Calculated properties

- NiCl₂(10-14), reaction Ni(py)* + pyridine(g) → Ni(py)2* (py = pyridine) at a top Ni atom (originally bonded to 5 Cl), lateral cell area of 1.44 nm²: HSE06-D3(BJ)//r2SCAN+rVV10 (remark: not checked against measurements) reaction energy of the ligand's uptake -0.04 eV
- fluorinated (-111) surface of monoclinic HfO₂ with 18.3 F atoms per nm², reaction Hf* + F* + SiH4(g) → HfH* + SiH3F(g) at a top Hf atom (originally bonded to already come out onto the surface, 6.3 Å from its site, and has 6 F), reconstructed surface, 1.31 nm² cell: r2SCAN+rVV10 (remark: not checked against measurements; the surface has many rebuilt forms, and lower ones may exist; the surface is metastable, as it has a lower form) reaction energy of the ligand's uptake 1.11 eV
- HfF₄(100), reaction Hf(CH3)* + F* + CH4(g) → Hf(CH3)2* + HF(g) at a top Hf atom (originally bonded to 6 F), lateral cell area of 1.52 nm²: rev-vdW-DF2//r2SCAN+rVV10 (remark: not checked against measurements) reaction energy of the ligand's uptake 2.55 eV
- fluorinated β-Ga₂O₃(010), θ(F) = 11.6 nm⁻², reaction Ga* + PEt3(g) → Ga(PEt3)* at a top Ga atom (originally bonded to 3 F and 2 O), lateral cell area of 1.37 nm²: r2SCAN+rVV10 (remark: not checked against measurements; the surface is metastable, as it has a lower form) reaction energy of the ligand's uptake -2.67 eV